| Crystal | Space group | System | Theory | Remark | Result |
|---|---|---|---|---|---|
| TaSiP | P4/nmm, No. 129 | - | PET-OMat-S (machine-learned potential) | - | elastic constant C44 104.1 GPa; Poisson's ratio from the Hill-averaged bulk and shear moduli 0.229; longitudinal sound velocity vl (polycrystalline) 6.147 km s⁻¹; polycrystalline shear wave velocity 3.645 km s⁻¹; ΘD (elastic) 485.2 K |
| SiGe | Pmmn | neutral Si-on-Ge antisite, 32-atom cell, Ge-rich | DFT (r2SCAN) | - | E_f -0.06 eV |
| CrTl2AgCl6 | C2/m, No. 12 | - | DFT (PBEsol) | - | a 11.96 Å; lattice parameter b 6.892 Å; c 7.137 Å; density 5.431 g/cm3; avg. NN distance rNN 2.531 Å; conventional-cell β 125.7 ° |
| BaCaGe | Pnma | (100) surface, 4.2 Å film | SOGGA | - | ionization potential 2.31 eV |
| Zn3MgS2Se2 | P3m1, No. 156 | As_S (site 2 of 4), 1 out of 12 | DFT (r2SCAN) | doubtful: the moment doesn't fit the electron count, so bands are partly filled on this k-mesh | net spin magnetisation per cell 0.556 μB; maximum local spin moment 0.137 μB |
| Ru4YP2 | P4_2/mnm, No. 136 | Fe_Ru, 1 out of 16 | DFT (r2SCAN) | - | substitution energy 0.17 eV |
| Sn3AlIr4La2 | P-4m2, No. 115 | Al_Sn (q = 0) (4-fold site), periodic cell with 30 atoms | BEEF-vdW | - | DOS within ~0.4 eV of EF 0.616 states/eV per atom |
| InIr2Nb2 | P4/mbm, No. 127 | (1 0 0) facet, d_slab = 3.8 Å | DFT (PBEsol) | - | DOS within ~0.2 eV of EF 0.972 states/eV per atom |
| Al5Ba3 | P6_3/mmc, No. 194 | V_Al (q = 0) (10-fold site), periodic cell with 32 atoms | DFT (PBEsol) | - | DOS within ~0.4 eV of EF 0.536 states/eV per atom |
| Ge3Se2S | Amm2, No. 38 | - | hybrid DFT (HSE06) | - | calculated Eg 0.00 eV |
| Al9TaTi2 | Fmmm, No. 69 | H_i (q = 0), 36-atom simulation cell, with respect to the elemental phases | DFT (PBEsol) | - | E_f 0.04 eV |
| Hf3MgN | Cmcm, No. 63 | - | PET-OMAD-S (machine-learned potential) | - | incompressibility 112 GPa |